DFT results

Zn$_{10}$Ti$_{19}$O$_{48}$ in P1, #1 by HSE06 hybrid DFT => computed electronic band gap 4.54 eV
MoO2(TeO3) in P21/m by r²SCAN+rVV10 => ρ$_{calc}$ 4.99 g cm⁻³, decomposition energy (negative if stable) 54 meV per atom, E$_{coh}$ 4.88 eV per atom